DFT results

Bi3V3N8 [Pm], -0.8% uniaxial strain along [100] by PBE => E_strained − E_unstrained 0.240 meV atom⁻¹, longitudinal stress in uniaxial tension (+) or compression (−) -0.527 GPa